optB88-vdW//rev-vdW-DF2 run on HCOO(ads) → CO2(ads) + H(ads) on the Ru(10-11) surface (remark: the same calculation in rev-vdW-DF2 missed its lab check) finished: Ea from the adsorbed reactant = 0.72 eV
r2SCAN+rVV10//rev-vdW-DF2 run on loss of one Cl atom from adsorbed Al(C2H5)Cl2 to the surface, forming Al(C2H5)Cl* and Cl*, on Al-terminated Al3Ti(110) (remark: the same calculation in rev-vdW-DF2 missed its lab check) finished: Ea from the adsorbed reactant = 0.24 eV, TS energy vs. gas-phase reactant = -1.69 eV
rev-vdW-DF2 run on loss of one H atom from adsorbed CH3CH(CH3)NC(CH3)N to the Al/Co-terminated CoAl(110) surface, leaving CH3CH(CH2)NC(CH3)N* and H* (remark: this method missed its lab check) finished: Ea from the adsorbed reactant = 0.53 eV
optB88-vdW//rev-vdW-DF2 run on dissociation of adsorbed SiHF into adsorbed SiH and an adsorbed F atom on Ni-terminated δ-Ni2Si(100) (axes b < a < c) (remark: the same calculation in rev-vdW-DF2 missed its lab check) finished: Ea from the adsorbed reactant = 1.32 eV
rev-vdW-DF2 run on the reaction Mo(CH2CHCH2)3* → Mo(CH2CHCH2)2* + CH2CHCH2* on Mo(110) (remark: this method missed its lab check) finished: Ea from the adsorbed reactant = 0.07 eV
rev-vdW-DF2 run on the reaction SiF2* → SiF* + F* on Ni/Si-terminated NiSi(010) (axes b < a < c) (remark: this method missed its lab check) finished: Ea from the adsorbed reactant = 0.19 eV, TS energy vs. gas-phase reactant = -1.98 eV
optB88-vdW//rev-vdW-DF2 run on SiH2OH(ads) → SiH2(ads) + OH(ads) on Si-terminated t-WSi2(112) (remark: the same calculation in rev-vdW-DF2 missed its lab check) finished: Ea from the adsorbed reactant = 0.08 eV
rev-vdW-DF2 run on surface reaction Al(CH3)F_ads → AlF_ads + CH3_ads over Rh(111) (remark: this method missed its lab check) finished: Ea from the adsorbed reactant = 0.01 eV
RPBE//rev-vdW-DF2 run on the reaction CH3CH2CH3* → CH3CH2CH2* + H* on Si-terminated hexagonal MoSi2(10-11) (remark: the reactant is unbound in this method, so this means little) finished: Ea from the adsorbed reactant = 1.76 eV
RPBE//rev-vdW-DF2 run on decomposition of SiBrI* into SiBr* and I* over Si/Ti-terminated TiSi2(131) in the C54 phase (lattice constants ordered a < b < c) (remark: a bond is so stretched that an adsorbate may be little more than its pieces; a lower path, on which other bonds change too, may exist; the barrier may be far too high, as the path may not begin at the reactant's lowest pose; the path may not begin at the reactant's pose) finished: Ea from the adsorbed reactant = 1.00 eV
rev-vdW-DF2 run on AlH(CH3)2* dissociation to AlH(CH3)* + CH3* on RuAl(100)-Al (remark: this method missed its lab check; the saddle has no imaginary mode on a rigid slab) finished: Ea from the adsorbed reactant = 0.67 eV, TS energy vs. gas-phase reactant = -1.32 eV
RPBE//rev-vdW-DF2 run on the reaction SiH2Cl2* → SiH2Cl* + Cl* on Si-terminated Mo5Si3(110) (remark: it probably has a faster way to split) finished: Ea from the adsorbed reactant = 1.19 eV, TS energy vs. gas-phase reactant = 0.72 eV
rev-vdW-DF2 run on CCN(ads) → C2(ads) + N(ads) on Al-terminated γ-TiAl(110) (remark: this method missed its lab check) finished: Ea from the adsorbed reactant = 0.54 eV
rev-vdW-DF2 run on scission of chemisorbed Ir(CH2CHCH) into adsorbed Ir and adsorbed CH2CHCH on Al/Ir-terminated IrAl(110) (remark: this method missed its lab check) finished: Ea from the adsorbed reactant = 1.24 eV
RPBE//rev-vdW-DF2 run on loss of one H atom from adsorbed CH3CHCHC to the Al/Sc-terminated Al3Sc(111) surface, leaving CH2CHCHC* and H* finished: Ea from the adsorbed reactant = 1.03 eV
r2SCAN+rVV10//rev-vdW-DF2 run on reaction Ta(HBr)N* → TaN* + HBr* on N-terminated ε-TaN(10-11) (remark: the same calculation in rev-vdW-DF2 missed its lab check; further bonds break past the saddle) finished: Ea from the adsorbed reactant = 0.95 eV
r2SCAN+rVV10//rev-vdW-DF2 run on the reaction Ti(CH3CH(CH3)O)(NH)* → Ti(NH)* + CH3CH(CH3)O* on N/Ti-terminated TiN(100) (remark: the same calculation in rev-vdW-DF2 missed its lab check) finished: Ea from the adsorbed reactant = 2.28 eV
RPBE//rev-vdW-DF2 run on reaction Rh(CH3CH(CH2)CH3)F2* → Rh(CH3CH(CH2)CH3)F* + F* on Al/Rh-terminated RhAl(110) (remark: further bonds break past the saddle) finished: Ea from the adsorbed reactant = 0.51 eV
optB88-vdW//rev-vdW-DF2 run on surface reaction Si2H6* → SiH3SiH2* + H* over Ir(111) in the presence of 3.1 adsorbed acac groups per nm², 1.61 nm² cell, acac: acetylacetonate (remark: the same calculation in rev-vdW-DF2 missed its lab check on clean surfaces' barriers; it may split as it lands; the layer has a lower arrangement that the search missed; the barrier may be too high, as the path starts above the reactants' lowest state; the layer rearranges into a higher form than its reference, and a lower one may exist; the search may have missed a lower arrangement of the layer; the saddle is mainly another motion than the bond's breaking) finished: Ea from the adsorbed reactant = 0.67 eV
r2SCAN+rVV10//rev-vdW-DF2 run on reaction CH2NH* → CH2N* + H* on Si-terminated ZrSi2(021) (axes c < a < b) (remark: the same calculation in rev-vdW-DF2 missed its lab check) finished: Ea from the adsorbed reactant = 1.27 eV, TS energy vs. gas-phase reactant = -0.88 eV
r2SCAN+rVV10//rev-vdW-DF2 run on the reaction CH3Cl* → CH3* + Cl* on Si-terminated Mo3Si(110) (remark: the same calculation in rev-vdW-DF2 missed its lab check) finished: Ea from the adsorbed reactant = 1.08 eV, TS energy vs. gas-phase reactant = 0.51 eV
RPBE//rev-vdW-DF2 run on loss of one I atom from adsorbed CH3I to the Al/Ni-terminated NiAl(110) surface, leaving CH3* and I* finished: Ea from the adsorbed reactant = 0.54 eV, TS energy vs. gas-phase reactant = 0.63 eV
r2SCAN+rVV10//rev-vdW-DF2 run on scission of surface-bound CHCHCHC into surface-bound CHCHC and CH on the Al termination of θ-CuAl2(001) (remark: the same calculation in rev-vdW-DF2 missed its lab check) finished: Ea from the adsorbed reactant = 1.34 eV
r2SCAN+rVV10//rev-vdW-DF2 run on NHNH(ads) → NHN(ads) + H(ads) on the W(110) surface (remark: the same calculation in rev-vdW-DF2 missed its lab check) finished: Ea from the adsorbed reactant = 1.20 eV, TS energy vs. gas-phase reactant = -3.05 eV